DFT results

Ti5Al2C3 (R-3m), -1% biaxial strain in the (11-20) plane; PBEsol; volume 12.7 Å³/atom
AuIn2AsS2 (I-4m2); mBEEF; volume 25.6 Å³/atom